DFT results

r²SCAN+rVV10 predicts that CH3F adsorbed on bare Co(0001) (coverage 1.19 per nm², intact) has a closest bonding distance of adsorbate F to surface Co of 2.35 Å, a largest-magnitude change in C-F bond length on adsorption (signed) of 0.024 Å and a largest-magnitude change in C-H bond length on adsorption (signed) of -0.003 Å.